Computed values

With HSE, we obtain for I-42d CdGeAs2(110) on I-42d AgInS2(110) (remark: not checked against measurements) a hole barrier from the film into the substrate of 0.90 eV and an electron barrier from the substrate into the film of -0.11 eV.
With r2SCAN+rVV10 with HSE06 band edges, we obtain for a barium metasilicate (001)/silver aluminum telluride (110) junction a hole barrier from the film into the substrate of -2.80 eV and an electron barrier from the substrate into the film of 1.70 eV.
With r²SCAN, we obtain for the a-ZrO₂–crystalline Ti₃HfC₄ interface (remark: a learned potential made the glass) a metal work function after separation from the dielectric of 4.205 eV and an unrelaxed work of separation of 1.912 J m-2.
With HSE06+SOC, we obtain for the In₀.₄₃₇₅Ga₀.₅₆₂₅As₀.₁₂₅P₀.₈₇₅/aluminum arsenide heterojunction, coherently strained to (001)-oriented In₀.₃₇₅Ga₀.₆₂₅P an electron barrier from the first layer into the second layer of -0.105 eV, a hole barrier from the first layer into the second layer of 0.165 eV, a calculated energy gap of the first layer of 1.839 eV and a calculated energy gap of the second layer of 1.899 eV.
With r²SCAN, we obtain for substitutional As on the Si site at the PtSi(110)/Si(111) interface (1.3×10¹⁴/cm²) (remark: a nearly equal site gives another shift; an idealized interface; this method failed its lab check) a substitutional impurity energy in the bulk of the silicon, referenced to the principal interfacial site of 0.46 eV, a relative energy ΔE (Si site, Si atomic layer 6, main interface site = 0) of 0.40 eV, an E_rel (substitutional, Si atomic layer 3, main interface site = 0) of 0.28 eV, an energy at the substitutional site in the second Si atomic layer relative to the main interface site of 0.09 eV, an energy with respect to the main interfacial site when replacing Si in the first atomic layer of silicon of 0.00 eV and an energy at the Si site in bulk PtSi relative to the main interface site of 1.10 eV.
With r2SCAN+rVV10, we obtain for titanium aluminide (001) deposited on ruthenium diselenide (100) a shortest distance across the interface of 2.37 Å and an interface dipole of 0.15 eV.
Calculations on In on InAs(001) with r2SCAN with HSE06 band edges (remark: this method failed a lab check: a barrier's change between two contacts on one III–V crystal; this method failed a lab check: a barrier's change between two nitrides or other such compounds on Si or Ge) yield a Schottky barrier height for electrons of -0.28 eV and a Schottky barrier height for holes of 0.53 eV.
With r2SCAN with HSE06 band edges, we obtain for silicon(110) covered by Sr₅Ge₃ a Schottky barrier height for electrons of 0.56 eV and a Schottky barrier height for holes of 0.56 eV.
With r2SCAN+rVV10, we obtain for P21/m TaSe3(10-1) on R3m GeTe(11-20) a shortest distance across the interface of 3.03 Å and an interface dipole of 0.41 eV.
Calculations on a palladium diselenide (001)/BaCu₂O₂(001) junction with r2SCAN+rVV10 with HSE06 band edges yield a hole barrier from the film into the substrate of 0.61 eV.
With HSE06+SOC, we obtain for the InₓGa₁₋ₓSb (x = 0.0625)/aluminum antimonide heterojunction, coherently strained to (001)-oriented GaSb an electron barrier from the first layer into the second layer of 0.491 eV, a hole barrier from the first layer into the second layer of 0.466 eV, a calculated energy gap of the first layer of 0.499 eV and a calculated energy gap of the second layer of 1.456 eV.
With r2SCAN with hybrid band edges, we obtain for the a-Hf₀.₇Lu₀.₃O₁.₈₅/ML molybdenum diselenide interface (remark: a learned potential made the glass; this method failed its lab check) a ΔE_c (insulator relative to the semiconductor) of 2.20 eV and a ΔE_v (barrier for holes) of 2.101 eV.